Computed values

Within derived from displacements and Berry phases for the dielectric response (r2SCAN), Na2MnGeO4 (Pc) is found to have a mean frequency of the polar vibrations of 299 cm⁻¹. NbVO4 (#12) was studied in derived from displacements and Berry phases for the dielectric response (r2SCAN+U), where its mean frequency of the polar vibrations equals 307 cm⁻¹. Within derived from displacements and Berry phases for the dielectric response (r2SCAN+U), FeIn3Ti2O10 (P21) is found to have a mean frequency of the polar vibrations of 193 cm⁻¹. ZrV3O9 (#15) was studied in derived from displacements and Berry phases for the dielectric response (r2SCAN+U), where its mean frequency of the polar vibrations equals 160 cm⁻¹. YZr5O12 (#1) was studied in derived from displacements and Berry phases for the dielectric response (r2SCAN), where its mean frequency of the polar vibrations equals 194 cm⁻¹. bismuth nickel manganese oxide (Bi2NiMnO6) (#15) was studied in derived from displacements and Berry phases for the dielectric response (r2SCAN+U), where its mean frequency of the polar vibrations equals 94 cm⁻¹. Within derived from displacements and Berry phases for the dielectric response (r2SCAN+U), jacobsite (manganese ferrite) is found to have a mean frequency of the polar vibrations of 316 cm⁻¹. Within derived from displacements and Berry phases for the dielectric response (r2SCAN+U), BaNi4O8 (#166) is found to have a mean frequency of the polar vibrations of 109 cm⁻¹. Within derived from displacements and Berry phases for the dielectric response (r2SCAN+U), KNa2BaFeTi3Si4O18 (#1) is found to have a mean frequency of the polar vibrations of 210 cm⁻¹. Sr3Fe3SbSi2O14 (P321) was studied in derived from displacements and Berry phases for the dielectric response (r2SCAN+U), where its mean frequency of the polar vibrations equals 53 cm⁻¹. Within derived from displacements and Berry phases for the dielectric response (r2SCAN+U), Cr5O12 (#60) is found to have a mean frequency of the polar vibrations of 425 cm⁻¹. Within derived from displacements and Berry phases for the dielectric response (r2SCAN+U), alpha-manganese molybdate is found to have a mean frequency of the polar vibrations of 214 cm⁻¹. tetragonal strontium nickel tungstate was studied in derived from displacements and Berry phases for the dielectric response (r2SCAN+U), where its mean frequency of the polar vibrations equals 191 cm⁻¹. Ni2FeSbO6 (#146) was studied in derived from displacements and Berry phases for the dielectric response (r2SCAN+U), where its mean frequency of the polar vibrations equals 326 cm⁻¹. Within derived from displacements and Berry phases for the dielectric response (r2SCAN+U), Fe3CrV4O16 (C2) is found to have a mean frequency of the polar vibrations of 266 cm⁻¹. Within derived from displacements and Berry phases for the dielectric response (r2SCAN+U), GdTiSbO6 (#149) is found to have a mean frequency of the polar vibrations of 177 cm⁻¹. Gd4Mo4O11 (#55) was studied in derived from displacements and Berry phases for the dielectric response (r2SCAN), where its mean frequency of the polar vibrations equals 166 cm⁻¹. Within derived from displacements and Berry phases for the dielectric response (r2SCAN), β-europium orthosilicate is found to have a mean frequency of the polar vibrations of 155 cm⁻¹. GdScO3 (Pnma) was studied in derived from displacements and Berry phases for the dielectric response (r2SCAN), where its mean frequency of the polar vibrations equals 177 cm⁻¹. ZnMnTi2O6 (#146) was studied in derived from displacements and Berry phases for the dielectric response (r2SCAN+U), where its mean frequency of the polar vibrations equals 254 cm⁻¹. Within derived from displacements and Berry phases for the dielectric response (r2SCAN+U), Fe6Ti4O15 (#2) is found to have a mean frequency of the polar vibrations of 263 cm⁻¹. MgFeCr4O8 (#216) was studied in derived from displacements and Berry phases for the dielectric response (r2SCAN+U), where its mean frequency of the polar vibrations equals 263 cm⁻¹. NiGe(BO3)2 (#148) was studied in derived from displacements and Berry phases for the dielectric response (r2SCAN+U), where its mean frequency of the polar vibrations equals 344 cm⁻¹. NiAlTeO6 (Pc) was studied in derived from displacements and Berry phases for the dielectric response (r2SCAN+U), where its mean frequency of the polar vibrations equals 395 cm⁻¹.